Crystal, Space group, Method, B_0 [GPa]
monoclinic ZnAlSbTe, Cc, r2SCAN+rVV10, 52
Co5Al3, I4/mmm, r2SCAN, 192